Compound  Functional  Barrier height for electrons going from Mo0.75W0.25Se2 to ZrS2 [eV]
2D heterostructure ZrS2/MoxW1−xSe2 (x = 0.75)  r²SCAN+rVV10 with HSE06 band edges  -1.19